Simulation summary

Crystal & Symmetry & Case & Functional & Remark & Result \\
\hline
clean molybdenum (110) surface & - & reaction Mo(NMe2)4 → Mo(NMe2)3* + NMe2* (Mo(NMe2)4 = tetrakis(dimethylamido)molybdenum) at a full inhibitor layer of aniline (bound by aniline → C6H6N* + ½ H2; 2.6 per nm²), less one molecule per cell,, surface cell area 1.54 nm² & r2SCAN+rVV10 & an unconfirmed saddle & d$_{short}$(Mo-N) of the reacting pairs at the TS 2.16 Å; longer reacting Mo-N distance at the transition state 2.82 Å; reacting Mo···Mo separation at the saddle point 2.94 Å \\
Al2Lu & Fd-3m & Al-Lu divacancy & r2SCAN + transition-state theory with r2SCAN vibrations & this method missed its lab check on diffusion in compounds & log₁₀ of the defect's own diffusivity (cm²/s, not multiplied by defect concentration) at 300 °C -9.8 \\
adsorbed AlH$_3$ on Al/Rh-terminated RhAl(110) & - & - & detailed balance with unit sticking on rev-vdW-DF2 & this method missed its lab check on binding energies & lg(k$_{des}$/s⁻¹) at T = 200 °C -18.2; lg(k$_{des}$/s⁻¹) at T = 300 °C -12.4; lg(k$_{des}$/s⁻¹) at T = 400 °C -8.3 \\
alpha-GaN & - & substitutional Se on the N site (SeN), +1 charge state, 1 × 10²⁰ defects per cm³, excluding phonon scattering by free carriers & PBEsol (partly with r2SCAN force constants) + T-matrix and Boltzmann transport & the same calculation in r2SCAN missed its lab check on dopants that give free carriers; the defect's scattering is probably a little low & κ$_L$ (⊥ c, 300 K) 115 W/m·K; phonon thermal conductivity parallel to the c-axis at room temperature 115 W/m·K \\
pristine NiSi(010) in the Pnma setting with b as the smallest lattice parameter & - & surface Ni atom (bonded to 4 Si, and to C of the adsorbate; level with the adsorbate-free surface's top heavy atom) beside reacted CF2 (split into CF (on Ni and Si) and F (on Si)), coverage 0.89 × 10¹⁴ cm⁻² & r2SCAN on r2SCAN+rVV10 geometries & the thin slab distorts; the surface is metastable, as it has a lower form; other products may be lower & initial-state Bader charge of Ni (no core hole) -0.35 e; Bader charge on core-ionised Ni, counting the hole's positive charge -0.01 e \\
isolated system of one neutral germanium atom and one neutral bromine atom & - & lowest electronic state found, relative to the separated-atom limit & scalar-relativistic Hartree-Fock & not checked against measurements & E$_{int}$ at R = 0.25 Å 11331.2 eV; E$_{int}$ at R = 0.3 Å 7346.6 eV; E$_{int}$ at R = 0.35 Å 4888.2 eV; E$_{int}$ at R = 0.4 Å 3418.8 eV; E$_{int}$ at R = 0.45 Å 2450.1 eV; E$_{int}$ at R = 0.5 Å 1782.4 eV \\
clean Si(001)-(2×1) under +3.0% biaxial strain & - & reaction P (second layer) + Si (top layer) → P (top layer) + Si (second layer) (direct exchange between the top two layers; the two bonded atoms swap places directly, with no adatom or vacancy to help), 2.51 nm² supercell & r2SCAN+rVV10 & not checked against measurements; a bare dimer is flat rather than buckled in some state; on this stretched face a flat dimer may be lower & forward activation energy 1.21 eV; activation energy of the reverse reaction 1.95 eV \\
NiAl & Pm-3m & under a constant hydrostatic pressure of 8 GPa, in tension along [100], other stresses relaxed, stress and strain counted from the hydrostatic state & RPBE & past the first instability in r2SCAN & tensile stress (true) at 70% extension 42.9 GPa \\
amorphous InGaZnO4 (cooled at 270 K/ps) & - & O atom (bonded to 1 In, 2 Ga and 1 Zn; 3.40 Å from the defect) at interstitial H (charge +1; as a hydroxyl; nearest metals Ga at 2.4 Å, Zn at 2.5 Å, Zn at 2.6 Å, In at 2.9 Å and Zn at 2.9 Å) & HSE06 on r2SCAN geometries & such values missed their lab check; a learned potential made the glass; includes a lasting rearrangement of the glass & ¹⁷O NMR quadrupolar coupling parameter C_Q -1.93 MHz \\
gaseous MoCp(allyl)(CO) & - & name: (allyl)(carbonyl)(cyclopentadienyl)molybdenum & PBE0-D3(BJ)//ωB97X-D3(BJ) & not checked against measurements; a ground state's spin is unsure & VIE 6.84 eV; adiabatic ionisation potential (AIP) 6.23 eV; electron affinity (vertical) 0.96 eV; adiabatic electron affinity 1.31 eV \\
In-Zn-O in the amorphous phase (In:Zn at. ratio 1:3) & - & Zn atom (bonded to 4 O; 2.60 Å from the defect) at interstitial H (charge -1; as a hydroxyl; nearest metals Zn at 2.6 Å, In at 2.7 Å, In at 2.8 Å, Zn at 2.9 Å and Zn at 2.9 Å) & r²SCAN & such values missed their lab check; a learned potential made the glass; it may ionize in a larger cell; metals trap two of the electrons, and in HSE06 such forms are almost never as stable as charge +1 & nuclear quadrupole coupling constant C_Q of ⁶⁷Zn 10.1 MHz; asymmetry η$_Q$ of the quadrupole coupling tensor 0.14 \\
clean (100) surface of TiN & - & reaction MoF6 → MoF6* (between the inhibitors) at a full inhibitor layer of butanethiol (bound by BuSH → C4H9S* + ½ H2; 5.6 per nm²), less one molecule per cell,, supercell area 1.78 nm², p$_{gas}$ = 10 Pa & transition-state theory on rev-vdW-DF2//r2SCAN+rVV10 & not checked against measurements; from a constrained structure, not a true saddle; the adsorbed precursor is ionized, so this holds only at about one per cell; the inhibitors move aside, over an unknown barrier; the reference layer relaxed to a lower form; the top may be a constrained point on the way into the layer; with estimated vibrations & log10 of the net rate per site in s⁻¹ at 250 °C, ignoring competing reactions 4.2; log10 of the net rate per site in s⁻¹ at 400 °C, ignoring competing reactions 4.0; log10 of the net rate per site in s⁻¹ at 550 °C, ignoring competing reactions 1.3 \\
α-CaF$_2$ & - & interstitial W atom (W$_\text{i}$), atoms exchanged with reservoirs of the pure elements & r2SCAN with HSE06 band edges & a lower state may be missing; an unsure finite-size correction; not checked against measurements & formation energy (E$_F$ = E$_g$/2) 6.14 eV; thermodynamically stable charge state at E$_F$ = E$_{VBM}$ + E$_g$/2 2 e \\
O-precovered Ru(0001) (0.25 ML, hcp sites, 2×2) & - & surface Ru atom (bonded to 9 Ru, and to N of the adsorbate; 1.1 Å below the adsorbate-free surface's top heavy atom; one of 2 alike) beside intact adsorbed Hf(NMe2)4, coverage 0.99 × 10¹⁴ cm⁻² & PBEsol ΔSCF on r2SCAN+rVV10 geometries & its lab check passed, but had no case like this & Ru 3d5/2 binding energy (referenced to the Fermi level, calibrated to one measured line) 279.72 eV; Ru 3d5/2 chemical shift referenced to the substrate's own Ru 3d5/2 line -0.27 eV \\
polar orthorhombic (Pca2_1) Hf$_{0.5}$Zr$_{0.5}$O$_2$, Ge on 3.12% of cation sites, uncompensated O vacancies on 1.56% of O sites & - & stress-free, one SQS (Zr$_{16}$Hf$_{15}$GeO$_{63}$), homogeneous switching, polar layers become spacers and spacers become polar & LDA & not checked against measurements & energy of the switched state relative to the initial state, with the dopant sites unchanged 18.7 meV per formula unit; P$_s$ along c (ΔP/2) 52.2 μC cm⁻² \\
hexagonal TaN & P$\bar{6}$m2 & diffusion of interstitial Ni & optB86b-vdW on r2SCAN geometries & not checked against measurements & in-plane migration barrier, (001) plane 4.16 eV; upper bound on the migration barrier for three-dimensional diffusion 4.59 eV; dissolution energy of Ni at the rate-limiting saddle point (reference: bulk nickel) 10.51 eV \\
La-doped HfO$_2$/SiO$_2$/Si(001) & - & Si atom (bonded to 4 O at 1.59 to 1.66 Å; 0.1 Å into the amorphous HfO2 from the SiO2/HfO2 interface nearest the channel's upper face) in a stack & r2SCAN ΔSCF on HSE06 geometries & atoms' shifts narrowly missed their lab check; one small model of the interface; the frozen core made Si's shifts 12% too large in test molecules; includes this model's interface dipole & Si 2p binding energy shift relative to the average inside the Si layer 2.72 eV \\
gas-phase reaction Pt(CO)3(PEt3) → Pt(CO)2(PEt3) + CO & - & - & ωB97M-V//PBE0-D3(BJ) & not checked against measurements & bond dissociation energy at 298 K (as an enthalpy) 61.6 kJ/mol; Gibbs free energy change of the reaction at 298 K and 1 bar 12 kJ/mol; Gibbs free energy change of the reaction at 500 K and 1 bar -23 kJ/mol; Gibbs free energy change of the reaction at 700 K and 1 bar -58 kJ/mol \\
α-Al$_2$O$_3$ & R$\bar{3}$c & native O interstitial (O$_\text{i}$), total magnetic moment 0 μB for q = 0 and 1 μB for q = -1 & DD-r2SCAN & one charge is never the lowest (negative U) & (0/1-) CTL above the VBM 5.71 eV; (0/1-) CTL below the CBM 4.44 eV \\
oxygen vacancy near the a-ZrO$_2$/a-SiO$_2$ interface & - & 0.3 Å from interface 1 in a-ZrO$_2$, coordinated by 1 Si and 1 Zr & HISS & one site in one model; a lower structure may be missing; the same calculation in HSE06 missed its lab check & +2/0 CTL referenced to the VBM of amorphous ZrO$_2$ 3.85 eV \\
perovskite BaTiO3 with 1 Mg for Ti and 2 Ta for Ti in 8 formula units & - & lowest arrangement found, stress-free, space group Cm, pseudocubic axes a ≤ b ≤ c, single domain at 0 K and fixed strain & GGA-PBEsol & the same calculation in r2SCAN+rVV10 missed its lab check; the cell is polar, so this may be a frozen ferroelectric's response & effective k value along a over ±1 MV/cm 68.0; change in a-axis polarization from 0 to 1 MV/cm for the field polarity with the smaller response 5.45 μC cm⁻²; energy stored per unit volume at 1 MV/cm along a, in the less easily polarised sense 2.59 J/cm³; induced dipole moment per unit volume along a at 1 MV/cm (softer bias polarity) 6.42 μC cm⁻²; stored energy density at 1 MV/cm along a (softer field polarity) 3.17 J/cm³ \\
gas-phase dissociative ionization e⁻ + NEt3 → NEt2 + C2H5⁺ + 2 e⁻ & - & parent molecule: triethylamine & ωB97M-V//ωB97X-D3(BJ) & - & E$_{th}$ (thermochemical, 0 K) 11.12 eV \\
low quartz (SiO$_2$) & - & substitutional Se on the O site (SeO), spin-polarized, total moment 2 μB at charge state +2 and 1 μB at charge state +1, not the lowest-energy structure but a metastable one at charge state +1 & HSE & the spin is unsure; such energies were too low in their lab check & vertical PL energy, conduction band electron captured by the defect at q = +2 5.09 eV; vertical photoionization energy for electron emission from charge state +1 7.22 eV; classical (Franck-Condon) emission energy for radiative hole capture at charge +1 0.60 eV; vertical absorption energy for exciting a valence band electron to the defect at charge +2 2.73 eV \\
formation of Al(CH$_2$)(CH$_3$)$_2$ and H$_2$O from Al(CH$_3$)$_3$ and OH via gas-phase abstraction & - & - & transition-state theory with Eckart tunneling on ωB97M-V//ωB97X-D3(BJ) & in ωB97M-V at 300 °C it's limited by collisions, so only an upper bound; overstated, as the saddle lies below the reactants; the pair may be trapped as a complex & common logarithm of the high-pressure limiting rate coefficient in cm³ molecule⁻¹ s⁻¹ at 100 °C -9.2; common logarithm of the high-pressure limiting rate coefficient in cm³ molecule⁻¹ s⁻¹ at 200 °C -9.2; common logarithm of the high-pressure limiting rate coefficient in cm³ molecule⁻¹ s⁻¹ at 300 °C -9.1; common logarithm of the high-pressure limiting rate coefficient in cm³ molecule⁻¹ s⁻¹ at 400 °C -9.1 \\
cristobalite-like GeSe2 & I-42d & P on Se's site & DD-RSH-CAM & this method missed its lab check on levels & emission bandwidth at room temperature for electron capture by a center of charge 0 0.32 eV \\
the gas-phase dissociative ionization e⁻ + GeClBr2 → GeBr2⁺ + Cl + 2 e⁻ & - & - & r2SCAN-D4//ωB97X-D3(BJ) & not checked against measurements & E$_{th}$ (thermochemical, 0 K) 11.72 eV \\
the gas-phase reaction Si(CH3)2(N(CH3)2)2 + Si(NH2)4 → Si(CH3)2(N(CH3)2)(NHSi(NH2)3) + HN(CH3)2 & - & second reactant: a molecular model of an amino group; surface modeled: silicon nitride & ωB97M-V//ωB97X-D3(BJ) & not checked against measurements & enthalpy of reaction at 298 K -15.5 kJ/mol; Δ$_r$G(100 °C, 1 bar) -16.5 kJ/mol; Δ$_r$G(200 °C, 1 bar) -16.4 kJ/mol; Δ$_r$G(300 °C, 1 bar) -16.2 kJ/mol; Δ$_r$G(400 °C, 1 bar) -15.9 kJ/mol \\
diamond-cubic Ge & Fd$\bar{3}$m & substitutional Zn (ZnGe), ground-state configuration in each charge state & DD-r2SCAN & - & relaxation volume (charge state -2, electron reservoir at the VBM) 1.9 Å3; relaxation volume in charge state -2 with the Fermi level at the conduction band minimum -13.6 Å3; strain derivative of the defect formation energy, dE_f/dε, for biaxial tension in the (001) plane, q = -2, E$_F$ at the VBM -11 meV/%; ∂E$_{form}$/∂ε for [110] uniaxial loading with free lateral relaxation, tensile strain positive, charge -2, Fermi energy at the VBM -5 meV/% \\
germanium dangling bond back-bonded to three germanium atoms near the interface of GeO$_2$ with Ge(001) & - & 0.9 Å into the Ge from interface 1, total charge 0, reaction: Ge-H + H2O → Ge-OH + H2 & RPBE & one path at one site in one model; the products have a lower arrangement; not checked against measurements & reverse reaction barrier 0.74 eV; energy of reaction (final minus initial state) 1.02 eV \\
gaseous GaBr3(OMe2) & - & name: tribromo(dimethyl ether)gallium & ωB97M-V//ωB97X-D3(BJ) & - & energy of the relaxed cation relative to the cation at the neutral geometry -0.81 eV \\
cubic LiMgAuSn & F$\bar{4}$3m & r²SCAN geometry & LAK + Boltzmann transport with a constant mean free path & the same calculation in r2SCAN missed its lab check; the lattice has imaginary phonons at 295 K in one or more functionals & effective carrier density derived from the magnitude of the averaged Hall coefficient at 295 K 2.88 ×10²² cm⁻³; Hall mobility per nm of mean free path at 295 K 0.664 cm²/(V s) \\
clean C54-TiSi$_2$(001) & - & reaction Ru(chd)(CO)3 → C9H7O3Ru* + H* (by C-H scission; Ru(chd)(CO)3 = tricarbonyl(1,3-cyclohexadiene)ruthenium), supercell area 1.57 nm², p$_{gas}$ = 10 Pa & transition-state theory on optB88-vdW//r2SCAN+rVV10 & r2SCAN+rVV10 missed its lab check on sticking probabilities; assumes that the H is carried off; includes a rearrangement of the surface; the adsorbed molecule has a nearly broken bond; the product is barely a minimum; the slab has a lower form; with estimated vibrations & log10 of the net rate per site in s⁻¹ at 150 °C, ignoring competing reactions 3.0; log10 of the net rate per site in s⁻¹ at 250 °C, ignoring competing reactions 4.1; log10 of the net rate per site in s⁻¹ at 350 °C, ignoring competing reactions 4.1; log10 of the net rate per site in s⁻¹ at 450 °C, ignoring competing reactions 4.1 \\